DFT results

According to r2SCAN, tetragonal Nb₂Co₂Zn in P4/mbm has an interband imaginary permittivity ε″ at 3 eV of 26 and an interband imaginary permittivity ε″ at 5 eV of 12.